Computed values

rhombohedral CrPdFe3Ni [R3m]
functional: PET-OMat-S (machine-learned potential)
shear modulus (Hill average): 82.39 GPa
Young's modulus (Hill average): 206.2 GPa
highest zone-centre vibration of the computed cell: 387.2 cm⁻¹
energy of mixing from CrPdNi4 and CrPdFe4 in the F-43m structure: -6.468 meV/atom
Poisson's ratio (Hill average): 0.251
longitudinal speed of sound in a polycrystal: 5.395 km/s

half-Heusler LaPdBi
functional: PET-OMAD-S (machine-learned potential)
shear modulus (Hill average): 31.82 GPa
Young's modulus (Hill average): 82.03 GPa
elastic constant C11: 121.7 GPa
elastic constant C12: 36.37 GPa
elastic constant C44: 26.10 GPa
Poisson's ratio (Hill average): 0.289
experimental value: Young's modulus = 83 GPa (half-Heusler, polycrystal, PEM)